Crystal & Case & Method & Te partial atomic charge (IAO) [e] & Mean IAO ligand charge ⟨q(F)⟩ [e] & IAO atomic charge of the oxido ligand [e] \\
\hline
[TeOF$_{4}$]2− in water & singlet, square-pyramidal & ωB97M-V/SMD//B3LYP-D4 with no outer waters & 2.13 & -0.74 & -1.16 \\